DFT results

Task: estimate the HSE06 result for the zinc monovacancy (V_Zn) in ZnInGaO4 (R3m) (ordered cell, defect charge -2) (remark: its small supercell probably lowers the symmetry; a lower structure may have been missed; this charge state may not be the stable one).
Answer: separation between the vacancy site and its nearest O neighbour 2.07 Å, radial distance r from the vacancy to the 2nd nearest of its neighbouring O atoms 2.19 Å, distance of the 3rd through 4th nearest oxygen atoms from the vacant lattice site 2.21 Å and separation between the vacancy and its 5th closest O atom 2.61 Å